Computed values

| Formula | Case | Method | Formation energy [eV] |
|---|---|---|---|
| Zr2TiSe6 | neutral Se-on-Ti antisite in a sheet, 36-atom cell, from the pure elements | MACE-MPA-0 (machine-learned potential) | 4.4 |